First-principles data

compound  theory  remark  log10 k_HPL at 100 °C (k in cm³/molecule/s)  log10 k_HPL at 200 °C (k in cm³/molecule/s)  log10 k_HPL at 300 °C (k in cm³/molecule/s)  log10 k_HPL at 400 °C (k in cm³/molecule/s)
reaction ZrCl4(g) + SiH3N(CH3)2(g) → Zr(N(CH3)2)Cl3(g) + SiH3Cl(g) (ligand exchange)  transition-state theory with Eckart tunneling on CCSD(T)//ωB97X-D3(BJ)  not checked against measurements; its basis overbinds saddles with such heavy atoms, so the barrier is probably too low  -18.8  -18.0  -17.5  -17.1